formula  system  theory  remark  C_Q (e²qQ/h) of ²H [MHz]  EFG tensor asymmetry
amorphous InGaZnO4 of low density (4.75 g/cm³)  H atom (neighbours In at 1.80 Å (which has 4 O); nearest O at 2.76 and 2.79 Å) at interstitial H (charge -1; as H on metal; nearest metals In at 1.8 Å, Ga at 3.0 Å, Ga at 3.0 Å, In at 3.0 Å and Zn at 3.1 Å)  DFT (r2SCAN)  such values missed their lab check, which had only other elements; a learned potential made the glass; usually not the lowest form at this charge  0.047  0.08